According to r2SCAN+rVV10, the rhombohedral NaYS$_{2}$(0001)/rhombohedral Ge$_{4}$As$_{2}$Te$_{7}$(0001) interface has a work of separation of 0.319 J/m², a shortest distance across of 3.28 Å and an interface dipole of -0.916 eV. According to r2SCAN+rVV10, the cubic ScPtSb(110)/cubic Cu$_{3}$NbS$_{4}$(110) interface has a work of separation of 1.29 J/m², a shortest distance across of 2.40 Å and an interface dipole of -0.735 eV. At the r2SCAN+rVV10 level, P42/nmc ZrO2(100) on P42/mnm NiF2(100) shows a work of separation of 1.15 J/m², a shortest distance across of 1.83 Å and an interface dipole of -2.26 eV. According to r2SCAN+rVV10, R3m NiS(02-21) on Pm-3m LaSn3(110) has a work of separation of 1.76 J/m², a shortest distance across of 2.57 Å and a contact potential of 2.06 eV. According to r2SCAN+rVV10, the cubic Pd(110)/cubic Mo(110) interface has a work of separation of 4.86 J/m², a shortest distance across of 2.54 Å and a contact potential of 0.251 eV. According to r2SCAN+rVV10, R-3m Ba3V2O8(0001) on P-3m1 La2O3(0001) has a work of separation of 0.665 J/m², a shortest distance across of 2.51 Å and an interface dipole of -1.74 eV. At the r2SCAN+rVV10 level, Pm-3n Mo3Ge(110) on P63/mmc Cr2AlC(0001) shows a work of separation of 5.09 J/m², a shortest distance across of 2.22 Å and a contact potential of -0.726 eV. According to r2SCAN+rVV10, Pm-3m RuAl(110) on Pnma AlO2H(100) (remark: this method failed a lab check: work of separation) has a work of separation of 0.779 J/m².